DFT results

MgZr$_{3}$N$_{4}$ (Pm$\bar{3}$m, no. 221), face: (3 1 1) | r²SCAN | area fraction of {311} facets in the Wulff shape 0.0 %